crystal  symmetry  theory  mean Bader atomic volume of rubidium [Å3]  mean Bader atomic volume of phosphorus [Å3]  mean Bader atomic volume of iodine [Å3]  mean Bader atomic volume of oxygen [Å3]
RbP2IO8  C2/m, No. 12  r2SCAN  27.2  3.0  12.6  16.6